## hydroxylated rutile SnO2(110), with 4.7 terminal OH and 4.7 bridging OH per nm², ordered monolayer of the silanetriol C6H8O3Si (O-H* + R-Si(OH)3 → O-Si(OH)2R* + H2O, R = phenyl), grafting density 3.11 molecules/nm², 2 per simulation cell
rev-vdW-DF2 results
remark: this kind of calculation missed its lab check; sensitive to the slab's thickness; such tilts were far too large; the silanes aren't cross-linked; includes a rearrangement of the surface
average tail tilt angle from the surface normal: 43 °

## α-cristobalite SiO2(101) slab with 4.9 single Si–OH groups per square nanometer of surface, reaction O-H* + Sn(iPr)(NMe2)3 → O-Sn(iPr)(NMe2)2* + HNMe2 (first ligand exchange), 1.63 nm² surface cell
HSE06-D3(BJ)//r2SCAN+rVV10 with a ωB97M-V cluster correction results
remark: not checked against measurements; other bonds change too
overall reaction energy ΔE (isolated reactants → isolated products): -1.47 eV
net energy change for adsorption plus surface reaction, starting from separated reactants and excluding product desorption: -2.05 eV
desorption energy of the gas-phase product: 0.58 eV

## the gas-phase dissociative ionization e⁻ + InMe2(tBu) → InMe2 + tBu⁺ + 2 e⁻
CCSD(T)//ωB97X-D3(BJ) results
remark: not checked against measurements
0 K thermochemical threshold energy: 9.10 eV

## amorphous oxide with a metal composition of In:Ga:Zn = 1:1:2, O atom (neighbours Zn at 1.87 Å (which has 3 O), Zn at 2.06 Å (4 O), In at 2.23 Å (5 O), In at 2.30 Å (5 O); 3.11 Å from the defect) at an O vacancy (charge +2; the missing O was bonded to 2 In and 2 Zn; nearest metals Zn at 2.3 Å, In at 2.3 Å, In at 2.4 Å, Zn at 2.9 Å and Zn at 3.2 Å)
LAK with a full core hole on r2SCAN geometries results
remark: such values missed their lab check; a learned potential made the glass; includes a lasting rearrangement of the glass
ΔE_onset (O K-edge XAS, relative to the same atom without the defect): 0.01 eV
O K-edge XAS spectral centroid relative to that of the same atom in the absence of the defect: -0.22 eV